First-principles data

At the r2SCAN level, MnP-type NiGe (uniaxial strain ∥ [001]: +2%) shows a lowest Γ-point phonon frequency excluding acoustic modes (imaginary reported as negative) of 104.2 cm^-1.
According to HISS, CrCoPd2 (space group P4/mmm, tetragonal) (remark: doubtful: it relaxed to a cell whose proportions differ from the given one's by over 8%) has a net spin moment of 1.63 Bohr magnetons per atom.
According to r2SCAN, NaBC (space group P6_3/mmc, hexagonal) (-1.5% equibiaxial strain in (0001)) has an E_strained − E_unstrained of 7.978 meV per atom and an avg. in-plane stress (+ = tension) of -9.320 GPa.
According to PBEsol, ZnCdHg2Te4 (space group P-42m, tetragonal) has a bulk modulus of 43 GPa.
According to DD-r2SCANH, Na2TaBiO6 (space group R3, rhombohedral) has a calculated band-gap energy of 3.31 eV.
According to r2SCAN, AlB3P4 (space group Cm, monoclinic) (-0.8% equibiaxial strain in (010)) has a cell volume per atom of 13.5 Å3/atom.
At the HSE06 level, Pb3GeO8 (space group P-4m2, tetragonal) (remark: doubtful) shows a calculated minimum vertical band gap of 1.012 eV.
At the B3PW91 level, BeHg7SSe7 (space group P3m1, trigonal) shows a calculated minimum vertical band gap of 0.367 eV.
At the r2SCAN level, WRu3Si4 (space group R3, rhombohedral) (using the WRu3Ge4 cell parameters) shows a ⟨dNN⟩ of 2.416 Å and a mean Si-site bond distance (CN = 13) of 2.817 Å.
At the BEEF-vdW level, Cs2TeN2 (space group R-3m) shows a bulk modulus of 11 GPa.
At the HSE06 level, YSi2TaSe8 (space group I-4m2, tetragonal) shows a calculated minimum vertical band gap of 1.225 eV and a hole effective mass (harmonic mean over directions) of 0.843 mₑ.
At the PBEsol level, ScSbSe (space group P4/nmm, tetragonal) shows a bulk modulus of 62 GPa.
According to r2SCAN, KCaI3 (space group R-3, rhombohedral) has a highest zone-center phonon frequency of the computed cell of 190.2 cm^-1.
At the r2SCAN level, Cd2HgSe2Te (space group P3m1) shows a ρ of 6.339 g cm⁻³, a ⟨dNN⟩ of 2.694 Å, a lattice parameter along the a axis of 4.448 Å, a c of 10.87 Å and a mean Hg-site bond distance (CN = 4) of 2.762 Å.
At the r2SCAN level, chalcopyrite-type CuPN2 (-0.8% equibiaxial strain in (110)) shows an ε(0) of 10.2.
According to PBEsol, BaCa3S4 (space group P4/mmm, tetragonal) (remark: without LO-TO splitting) has a maximum zone-center phonon frequency (no LO-TO splitting) of 289 cm^-1.
At the PBEsol level, MgBi2O4 (space group C2/m, monoclinic) shows a calculated band-gap energy of 1.99 eV.
At the DD-r2SCANH level, RbMgSbI6 (space group P312, trigonal) shows a calculated band-gap energy of 3.96 eV.
According to MACE-MPA-0 (machine-learned potential), LiSrZnF6 (space group P312, trigonal) (remark: without LO-TO splitting) has a maximum zone-center phonon frequency (no LO-TO splitting) of 403 cm^-1.
According to PBEsol0, Be2Zn3CdSe2Te4 (space group C2, monoclinic) (uniaxial ε_[100] = +2%, ε⊥ = 0) has a calculated minimum vertical band gap of 2.604 eV.
According to HSE06, W2IrRu (space group P4/mmm, tetragonal) (remark: without LO-TO splitting) has a maximum zone-center phonon frequency (no LO-TO splitting) of 220 cm^-1.
According to LDA, Ge5S4Se (space group R-3m, rhombohedral) has a lowest Γ-point phonon frequency excluding acoustic modes (imaginary reported as negative) of -110.4 cm^-1.
According to LDA, Ge3Si2C (space group P3m1) has a cell volume per atom of 17.8 Å3/atom.
According to PBEsol, Sc6N3S2O (space group C2/m) has a DOS near EF (about ±0.4 eV) of 0.294 states/eV per atom.